orthorhombic Y<sub>3</sub>SbO<sub>7</sub> (Cmcm) by DFT-r2SCAN => formation energy -3.25 eV/atom
film of Pnnm PtGe<sub>2</sub> (010) on P6<sub>3</sub>/mmc Ru (10-10) by r²SCAN+rVV10 => work of separation 3.57 J/m², shortest distance across 2.40 Å, contact potential -0.177 eV
film of P6<sub>3</sub>/mmc WSe<sub>2</sub> (0001) on R-3 CaSnF<sub>6</sub> (01-12) by r²SCAN+rVV10 => work of separation 0.205 J/m², shortest distance across 2.97 Å, interface dipole 0.376 eV
film of I4/mmm NbPd<sub>3</sub> (001) on I4/mcm SrS<sub>2</sub> (001) by r²SCAN+rVV10 (remark: this method failed a lab check: work of separation) => work of separation 3.10 J/m²
SiGe (Ge fraction 0.46875)/Si<sub>0.6875</sub>Ge<sub>0.28125</sub>Sn<sub>0.03125</sub> heterojunction, pseudomorphic on Ge(001) by HSE06 + spin-orbit coupling => electron barrier from the first layer into the second -0.0955 eV, hole barrier from the first layer into the second 0.0700 eV, computed first layer's gap 0.646 eV, computed second layer's gap 0.620 eV
Fd-3m YPt2(100) on Pa-3 RuS2(100) by r²SCAN+rVV10 (remark: this method failed a lab check: work of separation) => work of separation 2.48 J/m²
Fm-3m NaI(100) on P63mc MgTe(10-10) by r²SCAN+rVV10 => work of separation 0.235 J/m², shortest distance across 2.96 Å, interface dipole -1.13 eV
film of I4/mcm W<sub>5</sub>Si<sub>3</sub> (100) on I4/mcm Mo<sub>5</sub>Si<sub>3</sub> (100), fit 3 by r²SCAN+rVV10 => work of separation 5.72 J/m², shortest distance across 2.51 Å, contact potential 0.262 eV